DFT results

GFN1-xTB (tight binding) run on cubic ordered In₀.₂₅Ga₀.₇₅P in Pm-3m (remark: doubtful: the cell and its end members may not have kept one structure) finished: mixing enthalpy with respect to Fm-3m InP and Fm-3m GaP = -107.6 meV per atom